First-principles data

compound & system & method & result \\
\hline
the product complex of the gas-phase abstraction TiCpCl3 + H → TiCpCl2 + HCl & doublet & ωB97X-D3(BJ) & molar entropy at 298 K and 1 bar referenced to the isolated reactants -90.0 J/(mol K); d(Cl–H) of the additional bond between the reactants 2.05 angstrom; order of the additional chlorine-hydrogen bond between the two reacting species from Mayer analysis 0.14; net charge of the first reactant fragment from Hirshfeld population analysis -0.13 e; spin density summed over the first reactant's atoms 0.99 \\
reactant complex (RC) for the ligand-exchange reaction IrF$_6$ + Si$_2$H$_6$ → IrHF$_5$ + SiH$_3$SiH$_2$F in the gas phase & S = 3/2 & ωB97X-D3(BJ) & molar entropy at 298 K and 1 bar referenced to the isolated reactants -119.3 J/(mol K); d(F–Si) of the additional bond between the reactants 1.98 angstrom; order of the additional fluorine-silicon bond between the two reacting species from Mayer analysis 0.45; net charge of the first reactant fragment from Hirshfeld population analysis -0.18 e; spin density summed over the first reactant's atoms 2.06 \\
reactant complex (RC) for the ligand-exchange reaction CuCl + Si$_2$H$_6$ → CuH + SiH$_3$SiH$_2$Cl in the gas phase & spin multiplicity 1 & ωB97X-D3(BJ) & molar entropy at 298 K and 1 bar referenced to the isolated reactants -131.6 J/(mol K); d(Cu–Si) of the additional bond between the reactants 2.39 angstrom; order of the additional copper-silicon bond between the two reacting species from Mayer analysis 0.49; net charge of the first reactant fragment from Hirshfeld population analysis -0.08 e \\
intermediate of the gas-phase ligand exchange Cu(Me-amd) + BH3 → CuH + BH2N(C(CH3)(NCH3))(CH3) & singlet, with both the old and the new bonds; Me-amd: N,N'-dimethylacetamidinate & ωB97X-D3(BJ) & molar entropy at 298 K and 1 bar referenced to the isolated reactants -175.2 J/(mol K); d(Cu–B) of the additional bond between the reactants 2.07 angstrom; order of the additional copper-boron bond between the two reacting species from Mayer analysis 0.40; d(Cu–H) of the additional bond between the reactants 1.81 angstrom; order of the additional copper-hydrogen bond between the two reacting species from Mayer analysis 0.24; net charge of the first reactant fragment from Hirshfeld population analysis 0.36 e \\
prereaction complex for the insertion WOF$_4$(g) + SiCl$_2$(g) → WO(SiCl$_2$F)F$_3$(g) & spin multiplicity 1 & ωB97X-D3(BJ) & molar entropy at 298 K and 1 bar referenced to the isolated reactants -159.2 J/(mol K); d(W–Cl) of the additional bond between the reactants 2.66 angstrom; order of the additional tungsten-chlorine bond between the two reacting species from Mayer analysis 0.39; net charge of the first reactant fragment from Hirshfeld population analysis 0.02 e \\
gas-phase adduct of SnCl$_2$ with HCOOH preceding protonolysis to Sn(HCOO)Cl and HCl & spin multiplicity 1 & ωB97X-D3(BJ) & molar entropy at 298 K and 1 bar referenced to the isolated reactants -156.4 J/(mol K); net charge of the first reactant fragment from Hirshfeld population analysis -0.13 e \\
product complex of the gas-phase protolysis Ir(EtCp)(chd) + N2H4 → Ir(NH2NH)(chd) + EtCpH & singlet; EtCpH: 1-ethylcyclopentadiene, chd: 1,3-cyclohexadiene & ωB97X-D3(BJ) & molar entropy at 298 K and 1 bar referenced to the isolated reactants -185.3 J/(mol K); net charge of the first reactant fragment from Hirshfeld population analysis -0.05 e \\
the product complex of the gas-phase reaction SiCl(CH3)3 + Si(OH)(OSiH3)3 → Si(OH)(CH3)3 + SiCl(OSiH3)3 & singlet; second reactant: a molecular model of a lone silanol; surface modeled: silica & ωB97X-D3(BJ) & molar entropy at 298 K and 1 bar referenced to the isolated reactants -189.2 J/(mol K); net charge of the first reactant fragment from Hirshfeld population analysis 0.08 e \\
reactant complex (RC) for the ligand-exchange reaction ScBr$_3$ + Al(CH$_3$)$_2$Cl → ScBr$_2$Cl + Al(CH$_3$)$_2$Br in the gas phase & spin multiplicity 1 & ωB97X-D3(BJ) & molar entropy at 298 K and 1 bar referenced to the isolated reactants -181.1 J/(mol K); d(Sc–C) of the additional bond between the reactants 2.26 angstrom; order of the additional scandium-carbon bond between the two reacting species from Mayer analysis 0.58; net charge of the first reactant fragment from Hirshfeld population analysis 0.00 e \\
pre-reaction complex of the gas-phase reaction WCl$_5$ + Si(NH$_2$)$_4$ → W(NH$_2$)Cl$_4$ + SiCl(NH$_2$)$_3$ & doublet; second reactant: a molecular model of an amino group; surface modeled: silicon nitride & ωB97X-D3(BJ) & molar entropy at 298 K and 1 bar referenced to the isolated reactants -171.1 J/(mol K); net charge of the first reactant fragment from Hirshfeld population analysis -0.22 e; spin density summed over the first reactant's atoms 0.98 \\
reactant complex of the gas-phase insertion Pt(CH3)2(cod) + SiCl2 → Pt(SiCl2CH3)(CH3)(cod) & singlet; cod: 1,5-cyclooctadiene & ωB97X-D3(BJ) & molar entropy at 298 K and 1 bar referenced to the isolated reactants -175.8 J/(mol K); net charge of the first reactant fragment from Hirshfeld population analysis 0.24 e \\
reactant-side complex along the gas-phase abstraction path from MoO$_2$Cl$_2$ + SiCl$_3$ to MoO$_2$Cl + SiCl$_4$ & 2S+1 = 2 & ωB97X-D3(BJ) & molar entropy at 298 K and 1 bar referenced to the isolated reactants -146.5 J/(mol K); net charge of the first reactant fragment from Hirshfeld population analysis -0.01 e; spin density summed over the first reactant's atoms 0.03 \\